Calculations on Ga on As's site next to a vacancy of As in zinc-blende GaAs (F-43m) (net spin 0 μB at charge +1 and 1 μB at charge 0, in a metastable form at charge 0) with HSE06 yield a mass-weighted lattice relaxation ΔQ between the +1 and 0 charge states of 6.66 amu^½ Å and a maximum ionic displacement between the +1 and 0 charge states of 0.56 Å.
Calculations on a Si dangling bond (backed by two Si and one Ge) with added F near the interface of nitrided SiO2 on Si0.75Ge0.25(110) strained to Si (z = 0.7 Å into Si$_{0.75}$Ge$_{0.25}$, with z = 0 at interface 1) with r2SCAN (remark: one site in one model; shallow levels aren't counted; a lower structure may be missing) yield a thermodynamically stable charge state for all Fermi levels in the Si$_{0.75}$Ge$_{0.25}$ gap of 0.00 e.
With r²SCAN+rVV10, we obtain for a Pb adatom on W(100) (remark: the slab's magnetism may be an artefact) a shortest distance to an W atom at the most stable adsorption site of 2.90 Å, a height above the topmost atom of the clean surface at the most stable adsorption site of 1.72 Å, a Bader charge at the most stable site of -0.36 e and an unsigned Hirshfeld spin moment of the adatom in its ground-state adsorption site of 0.00 Bohr magnetons.
Calculations on intact adsorbed WOCl4 on bare Ir(111) (coverage 0.98 per nm²) with r²SCAN on r²SCAN+rVV10 geometries (remark: partly dissociated, with a bond stretched by over 18%; at best metastable, as a reacted form is lower) yield a work function Φ of the adsorbate/substrate system of 5.71 eV.
Calculations on the band of the Mo-Cl stretch of Cl bonded to Mo (mixed with the Mo-S stretch of SH bonded to Mo; one mode per cell) at the reacting site after the step O-MoOCl3* + H2S → O-MoOCl2(SH)* + HCl (earlier: MoOCl4 binds at O-H and loses Cl as HCl) on OH-terminated α-cristobalite SiO$_{2}$(101) with 4.9 single Si-OH groups per nm² (A$_{cell}$ = 1.6 nm²) with PBEsol (remark: such values missed their lab check in r2SCAN+rVV10; the product may have lower forms; less sure, as it couples to atoms that were held) yield a harmonic wavenumber of 375 cm-1.
With rev-vdW-DF2, we obtain for freestanding 2H-WSe$_{2}$ (monolayer, 2% biaxial tensile strain) with one adsorbed Au atom (remark: its spin or shape changed in this method; such values missed their lab check) a charge-state transition level (0/+1) referenced to the VBM of -0.01 eV, a charge-state transition level (0/+1) under the CBM of 1.37 eV, a defect level ε(+1/0) with respect to the vacuum level of -5.41 eV, a charge-state transition level (-1/0) referenced to the VBM of 1.18 eV, a charge-state transition level (-1/0) under the CBM of 0.18 eV and a defect level ε(0/-1) with respect to the vacuum level of -4.22 eV.
Calculations on N on O's site next to S on O's site in monoclinic HfO2 (P21/c) (in its lowest form at each charge) with HSE06 (remark: not checked against measurements) yield a ΔE$_{f}$ (q = +1, E$_{F}$ = E$_{VBM}$) at a hydrostatic volume change ΔV/V$_{0}$ = -1.5% of 129 meV, a ΔE$_{f}$ (q = +1, E$_{F}$ = E$_{VBM}$) at a hydrostatic volume change ΔV/V$_{0}$ = +1.5% of -144 meV, an E$_{form}$(ε$_{biax}$ = -2%) − E$_{form}$(ε$_{biax}$ = 0), (001) plane, q = +1, E$_{F}$ = E$_{V}$ of 479 meV, an E$_{form}$(ε$_{biax}$ = +2%) − E$_{form}$(ε$_{biax}$ = 0), (001) plane, q = +1, E$_{F}$ = E$_{V}$ of -484 meV, a formation energy relative to the unstrained crystal at -1% strain under [100] uniaxial stress, charge +1, Fermi energy at the valence band edge of 31 meV and a formation energy relative to the unstrained crystal at +1% strain under [100] uniaxial stress, charge +1, Fermi energy at the valence band edge of -34 meV.
Calculations on F_O in amorphous In-Ga-Zn-O (In:Ga:Zn = 2:3:1) with r2SCAN (remark: a learned potential made the glass; not checked against measurements; some of the neutral vacancies are shallow in r2SCAN, and may ionise in a larger cell) yield a standard deviation over sites of the Fermi level, counted upwards from the conduction band minimum, at which the ion takes two electrons and parts into a neutral O vacancy and a distant ion (charge +1) of 0.28 eV.
Calculations on the gas-phase dissociation Mo(CO)5(py) → Mo(CO)4(py) + CO (py: pyridine) with PBE0-D3(BJ)//ωB97X-D3(BJ) (remark: not checked against measurements) yield a BDE(0 K) of 1.64 eV.
With HSE06 on r²SCAN geometries, we obtain for an O atom (bonded to 3 In and 1 Zn; 3.80 Å from the defect) at interstitial H (charge -1; as a hydroxyl; nearest metals Ga at 2.4 Å, Ga at 2.5 Å, In at 2.6 Å, In at 2.7 Å and Zn at 3.2 Å) in amorphous In-Ga-Zn oxide (In:Ga:Zn = 3:1:2) (remark: such values missed their lab check; a learned potential made the glass; it may ionize in a larger cell; metals trap two of the electrons, and in HSE06 such forms are almost never as stable as charge +1) a ¹⁷O C_Q of -2.18 MHz.
Calculations on an isolated Na adatom on Cl-passivated Si(111) with one Cl per top-layer Si atom with transition-state theory on HSE06//r²SCAN+rVV10 with r²SCAN+rVV10's prefactor (remark: the same calculation in r2SCAN+rVV10 missed its lab check on barriers; the program warned about an electronic state; may depend on the cell and k-mesh; only a scale, as the barrier is under 3 kT) yield a surface-diffusion hop rate per path, lowest-barrier direction, 400 °C of 2.3e+11 s⁻¹.
With HSE06 ΔSCF on r²SCAN geometries, we obtain for an O atom (neighbours Ga at 1.81 Å (which has 4 O), Zn at 1.92 Å (4 O), Zn at 1.97 Å (4 O); 2.63 Å from the defect) at an O vacancy (charge +2; the missing O was bonded to 2 Ga and 2 Zn; nearest metals Ga at 2.0 Å, Zn at 2.4 Å, Ga at 2.8 Å, Zn at 2.9 Å and Zn at 3.3 Å) in amorphous In-Ga-Zn-O (In:Ga:Zn = 1:4:1) (remark: not checked against measurements; a learned potential made the glass; without the cell's charged background, about 0.2 eV higher per unit of positive charge) a ΔBE(O 1s) relative to the O mean in the defect-free film of -0.18 eV.
Calculations on a MoS$_{2}$/α-In$_{2}$Se$_{3}$ heterostructure (monolayer on polar monolayer) (√7×√7 on 2×2 cells, rotated by 19°, the polar layer strained to fit, the polar layer's dipole away from MoS2, which lies on its sixfold side) with optB86b-vdW (remark: not checked against measurements; sensitive to the choice of valence shells) yield an interlayer binding energy of 18.73 meV Å⁻² and a vdW gap d$_{vdW}$ (atomic plane to atomic plane) of 3.220 Å.
Calculations on an In atom (bonded to 5 O; 3.95 Å from the defect) at an O vacancy holding one H (charge -1; as H on metal; the missing O was bonded to 2 In, 1 Ga and 1 Zn; nearest metals Ga at 2.1 Å, In at 2.1 Å, Zn at 2.5 Å, In at 2.5 Å and In at 3.6 Å) in amorphous In-Ga-Zn oxide (In:Ga:Zn = 3:2:1) with HSE06 on r²SCAN geometries (remark: such values missed their lab check, which had only other elements; a learned potential made the glass; metals trap two of the electrons, and in HSE06 such forms are almost never as stable as charge +1; includes a lasting rearrangement of the glass) yield a ¹¹⁵In quadrupolar coupling constant C_Q of 260 MHz.
Calculations on the gas-phase formation of AlFI$_{2}$ and HF from AlF$_{2}$I and HI by protonolysis with transition-state theory with Eckart tunneling on CCSD(T)//ωB97X-D3(BJ) (remark: the same calculation in ωB97M-V missed its lab check on rates; its basis overbinds saddles with such heavy atoms, so the barrier is probably too low) yield a log10 rate constant (cm3 molecule-1 s-1, 100 °C, high-P limit) of -14.9, a log10 rate constant (cm3 molecule-1 s-1, 200 °C, high-P limit) of -14.3, a log10 rate constant (cm3 molecule-1 s-1, 300 °C, high-P limit) of -14.0 and a log10 rate constant (cm3 molecule-1 s-1, 400 °C, high-P limit) of -13.8.
With r²SCAN-D4/SMD//B3LYP-D4, we obtain for the aqueous-phase oxidation of SiH$_{2}$(GeH$_{3}$)-GeH$_{3}$ (a cluster representing SiGe) at the Si-Ge bond by the HO$_{2}$⁻ ion (no further explicit waters, etchant at 1 mol/L, an alternative to the lowest path found, multistep oxidation) (remark: this method missed its lab check; rough, as a constrained structure stands in for a saddle; with so few waters the barrier may be far off; ωB97M-V's barriers for Ge and SiGe are far above those from measured etch rates) a Gibbs free energy of activation ΔG‡ at 25 °C for the greatest climb from the reactants or any previously reached minimum of 28.5 kJ/mol.